Simulation summary

crystal; symmetry; system; method; longitudinal modulus, as AMSET was given it [GPa]
ZnAu₂O₄; No. 12; temperature: 900, bands: hse06, carriers: electrons, doping: 19; strained cells' stresses (r2SCAN); 203
BiIrTe; P213; temperature: 600, bands: hse06, carriers: holes, doping: 19; strained cells' stresses (r2SCAN+rVV10); 228
K2Na2InAl3Bi4Sb12; Pm; temperature: 600, bands: hse06, carriers: electrons, doping: 19; strained cells' stresses (r2SCAN+rVV10); 46
Cu₄MgNb₂Te₈; No. 119; temperature: 600, carriers: holes, doping: 19; DFT (r2SCAN); 38
RbCuHfS₃; No. 63; temperature: 900, bands: hse06, carriers: electrons, doping: 19; strained cells' stresses (r2SCAN); 85
Se₈S; No. 1; temperature: 600, bands: hse06, carriers: holes, doping: 19; strained cells' stresses (r2SCAN); 23
Cu3BO3; R-3c; temperature: 600, bands: hse06, carriers: holes, doping: 19; strained cells' stresses (r2SCAN+U); 120
SrZn2Sb2; Pnma; temperature: 300, bands: hse06, carriers: electrons, doping: 19; strained cells' stresses (r2SCAN+rVV10); 76
LuAgMgTe3; R3m; temperature: 600, bands: hse06, carriers: electrons, doping: 19; strained cells' stresses (r2SCAN); 63
Ge₂SbTe₂; No. 160; temperature: 300, bands: hse06, carriers: electrons, doping: 19; strained cells' stresses (r2SCAN+rVV10); 71
MgZn2As2; P-3m1; temperature: 600, bands: hse06, carriers: electrons, doping: 19; strained cells' stresses (r2SCAN); 118
rhombohedral Bi2Te3; R-3m; temperature: 600, bands: hse06, carriers: holes, doping: 19; strained cells' stresses (r2SCAN+rVV10); 54
RbNaAl₂Bi₂Sb₆; No. 31; temperature: 600, bands: hse06, carriers: electrons, doping: 19; strained cells' stresses (r2SCAN+rVV10); 47
HgZn3Sb8; P21; temperature: 600, bands: hse06, carriers: holes, doping: 19; strained cells' stresses (r2SCAN+rVV10); 75
AuAlGeSe4; I-4; temperature: 600, bands: hse06, carriers: holes, doping: 19; strained cells' stresses (r2SCAN); 68
strontium nickelate; No. 12; temperature: 600, bands: hse06, carriers: electrons, doping: 19; strained cells' stresses (r2SCAN+U+rVV10); 201